Computed values

Calculations on an antiparallel bilayer of CdI2-type ZnCl2 on H-MoTe2 in AbA CbA stacking (sites lettered from the bottom, anions in capitals, strained to a common lattice) with optB86b-vdW (remark: not checked against measurements) yield a Δφ (electrostatic potential in vacuum, above minus below) of 134.7 mV, an interlayer shear frequency ω_S in the rigid-layer model of 13.3 cm^-1 and a LB mode frequency (rigid-layer approximation) of 29.2 cm^-1. With PBEsol on r2SCAN geometries, we obtain for Ru-for-Zr substitution in amorphous ZrB2 (mean over sites) (remark: not checked against measurements; a learned potential made the glass) a substitution energy relative to bulk Ru and bulk Zr of 1.54 eV. With r2SCAN + Boltzmann transport with a constant mean free path, we obtain for Ca5Ag3 intermetallic [I4/mcm] (r2SCAN structure) (remark: this method missed its lab check) a single-band carrier concentration at 295 K from the absolute value of the mean R_H of 1.21 ×10²² cm⁻³ and a μ_H(295 K) per nm of mean free path of 2.47 cm² V⁻¹ s⁻¹. Calculations on the gas-phase silylation reaction BCl3 + Si2H6 → BCl2SiH3 + SiH3Cl with PW6B95-D3(BJ)//ωB97X-D3(BJ) (remark: not checked against measurements) yield an activation enthalpy ΔH‡ at 298 K for the singlet pathway from isolated reactants of 139.3 kJ mol⁻¹. Calculations on a surface Ta atom (bonded to H and 5 N; 0.5 Å below the adsorbate-free surface's top heavy atom) beside reacted EtCOOH (split into C3H5O2 (on Ta) and H (on Ta)) on bare, distorted (100) surface of cubic TaN (coverage 0.65 per nm²) with RPBE ΔSCF on r2SCAN+rVV10 geometries (remark: its lab check passed, but had no case like this; the thin slab distorts; the surface is metastable, as it has a lower form; the slab is probably too thin, so it may be 0.4 eV off; other products may be lower) yield a Ta 4f7/2 binding energy shift relative to the substrate peak of -0.26 eV. Calculations on the complex-formation step [Cu(H2O)4]⁺ + C2F3O2⁻ → [Cu(C2F3O2)(H2O)3] + H2O in aqueous medium (ligand, in any protonation state: trifluoroacetate) with r2SCAN-D4/SMD//B3LYP-D4 with no outer waters (remark: the same calculation in ωB97M-V/SMD missed its lab check; the method's mean absolute error on like measurements is 8.8 log units) yield a binding constant expressed as log10 K at 25 °C of 2.7. Calculations on a Ga atom (neighbours O at 1.78, 1.89 and 1.90 Å; H at 1.58 Å; nearest metal Zn at 3.07 Å; 1.58 Å from the defect) at an O vacancy holding one H (charge -1; as H on metal; the missing O was bonded to 1 In, 2 Ga and 1 Zn; nearest metals Ga at 1.8 Å, In at 2.5 Å, Ga at 2.5 Å, Zn at 2.7 Å and Zn at 2.9 Å) in amorphous InGaZnO4 of low density (5.53 g/cm³) with LAK on r2SCAN geometries (remark: such values missed their lab check; a learned potential made the glass; it may ionize in a larger cell; metals trap two of the electrons, and in HSE06 such forms are almost never as stable as charge +1; includes a lasting rearrangement of the glass) yield a C_Q(⁷¹Ga) of -25.3 MHz and an asymmetry parameter η of the electric field gradient tensor of 0.35. Calculations on a free-standing 0.98 nm diameter [100] nanowire of TaP [I41md] (16 atoms per repeat, as Ta8P8) with DFT (r2SCAN) (remark: magnetic here, unlike the bulk, perhaps spuriously) yield a mean change in bond length after relaxation, relative to the as-cut structure of -1.1 % and a greatest width of the nanowire between atomic centres of 9.1 Å. Calculations on Na on Al's site in GaAl7N8 [Cm] (an ordered alloy, on the 2a site with 4 N neighbours at a mean 1.90 Å, in the growth that favours it most, with chemical potentials relative to the elements of -0.15 eV for Na and -2.23 eV for Al) with r2SCAN with HSE06 band edges (remark: a lower state may be missing; not converged with the cell's size; not checked against measurements) yield a ΔE_f(q = -2) with the Fermi energy at the VBM of 8.89 eV and a midgap formation energy of 3.67 eV. With hybrid DFT (HSE06), we obtain for a H–B defect pair (H_i–B_Si) in β-trisilicon tetranitride [P6_3/m] (charge -1, spin 1/2, about C1 symmetry, nucleus: B with 4 N at 1.60 to 1.62 Å, part of the defect, 2.94 Å from the atom with the most spin) (remark: this charge is never the stable one; in a test radical the isotropic part was over 25% off the all-electron value) an a_iso(¹¹B) of -0.06 MHz and an A_dip(¹¹B) (A∥ = A_iso + 2A_dip) of 0.86 MHz. Calculations on one H2O molecule in phosphosilicate glass with one P to eight Si (modelled as Si32P4O74) (at one cell's bottleneck, in a ring of 9 Si, 2 P and 11 O atoms, centred 1.54 Å from the nearest atom of the undisturbed glass, closest contact H to O 1.61 Å) with transition-state theory on r2SCAN+rVV10 (remark: not checked against measurements; the glass is a bond-switching model; may hold only below about 10^4 Pa; uncertain by an order of magnitude or more; a real film may be far more permeable) yield a decadic logarithm of the gas permeability coefficient in mol·m⁻¹·s⁻¹·Pa⁻¹ for that cell at infinite dilution and 25 °C of -20.2. Calculations on the band of the rock of NH2 bonded to Ga (mixed with the wag of NH2 bonded to Ga; the 3rd highest in wavenumber of 3 such; 2 modes per cell) on GaN(0001) with 0.75 ML NH2 and 0.25 ML NH3 on the top-layer Ga atoms (1.0 nm² cell) with DFT (PBEsol) (remark: the slab has an unscreened polarization field) yield an intensity-weighted average harmonic wavenumber of 772 cm^-1.